Simulation summary

r2SCAN gives Si: the Si(001) surface with 3 Al and 1 O added, structure 0a61dd an E − E_start of -0.43 eV.